compound	space group	functional	remark	result
CdMg2Se3	Cc, monoclinic	HSE06 hybrid DFT	-	Nv*K* (electrons, HSE06) 1; smallest principal electron effective mass (HSE06) 0.19 mₑ; maximum eigenvalue of the electron effective mass tensor at the HSE06 level 0.20 mₑ; minimum vertical separation between the two lowest conduction bands near the CBM (HSE06) 1.47 eV; assured HSE06 conduction-band complexity factor 1; assured conduction-band density of states effective mass at the HSE06 level 0.19 mₑ
smithsonite (CO3Zn)	-	r2SCAN+rVV10	-	DFT (r2SCAN+rVV10) work of adhesion to the silver (111) surface 0.49 J/m²
Cu2S (100) on GaAs (110)	-	r2SCAN+rVV10	-	work of separation W_sep 0.580 J/m²; d_min (film–substrate) 2.41 Å; potential step due to the interface dipole 0.450 eV
Na (110)/rock salt-structured MgO (001)	-	r2SCAN+rVV10	-	equilibrium interfacial distance d0 2.98 Å
MoTi	Cmmm, orthorhombic	r2SCAN meta-GGA	-	bulk modulus K 184 GPa
NbIr3 (111) on HfS2 (0001)	-	r2SCAN+rVV10	-	d_min (film–substrate) 2.31 Å; potential step due to the interface dipole 0.109 eV
P42/mnm MgH2(101) on Cmcm Ca3VN3(001)	-	r2SCAN+rVV10	-	work of separation W_sep 1.33 J/m²; d_min (film–substrate) 2.16 Å; potential step due to the interface dipole 0.359 eV
Cu3TaS4 (110) on Cu2O (110)	-	r2SCAN+rVV10	-	d_min (film–substrate) 1.91 Å
Rh (100) on Ba2SnO4 (001)	-	r2SCAN+rVV10	-	d_min (film–substrate) 2.04 Å; potential step due to the interface dipole 2.96 eV
Mg (10-11) on Mo2N (001)	-	r2SCAN+rVV10	-	work of separation W_sep 2.54 J/m²; d_min (film–substrate) 2.14 Å; V_CPD 0.120 eV
Fm-3m Th(100) on Pmc21 InGaN2(100) [wurtzite (11-20)]	-	r2SCAN+rVV10 with HSE06 band edges	this method failed a lab check: a barrier's change between two metals on one substrate	electron injection barrier -0.0734 eV; hole injection barrier 1.67 eV
cubic C (110) on Te (10-10)	-	r2SCAN+rVV10	-	d_min (film–substrate) 2.24 Å
GdNbO4 (110) contacted by Ti2AlN (0001)	-	r2SCAN+rVV10 with HSE06 band edges	this method failed a lab check: a barrier's change between two metals on one substrate; 4f levels left out	electron injection barrier 0.370 eV; hole injection barrier 4.82 eV
FeAl6 (001) on Bi2GeTe4 (0001)	-	r2SCAN+rVV10	this method failed a lab check: work of separation	work of separation W_sep 0.930 J/m²
monolayer phosphorene on NiTe2	-	r2SCAN+rVV10	-	work of separation without relaxation 0.349 J/m²; monolayer–substrate separation 3.39 Å; contact work function 4.66 eV; vacuum level shift on adding the 2D layer 0.0501 eV
I4/mmm BaO2(001) on Fm-3m Ba2MgWO6(100)	-	r2SCAN+rVV10	-	work of separation W_sep 0.583 J/m²; d_min (film–substrate) 2.25 Å; potential step due to the interface dipole -0.616 eV